r2SCAN+rVV10 predicts that the etch step *AlF2 + HF(g) → *AlF2-F + H (on 1 O), where F is shared with Al (HF splitting its H-F bond; once the site has reacted with 2 HF) on bare alpha-Al2O3(0001) (1.37 nm² supercell) has a d(Al–F) of the new bond in the product of 1.99 Å.